Computed values

Ti2VWN2 (P4mm) | r2SCAN meta-GGA | mean density of states in a window of roughly ±0.2 eV centred on EF 0.603 states/eV per atom | unscreened plasma energy averaged over polarisation directions 4.421 eV | ωp (basal plane) 5.263 eV | bare c-axis plasma frequency ωp,c 1.797 eV | ρ × λ (directional average) 10.38 10⁻¹⁶ Ω m² | in-plane ρλ product 7.635 10⁻¹⁶ Ω m²
cubic Ra2YMoO6 (Fm-3m), under biaxial strain of +1.5% in the (001) plane, other dimensions fixed | HSE06 hybrid DFT | mean density of states in a window of roughly ±0.2 eV centred on EF 0.340 states/eV per atom | E(ε) − E(0) 7.291 meV per atom | mean in-plane stress (negative in compression) 4.894 GPa
Sn2Ge5C (Cmm2), +1.6% biaxial strain in the (100) plane | DFT-LDA | mean density of states in a window of roughly ±0.2 eV centred on EF 0.118 states/eV per atom | E(ε) − E(0) 5.513 meV per atom | mean in-plane stress (negative in compression) 2.359 GPa
monoclinic Pt2SSe3 (Cm), at a pressure of 2 GPa | r2SCAN+D3(BJ) | mean density of states in a window of roughly ±0.2 eV centred on EF 0.155 states/eV per atom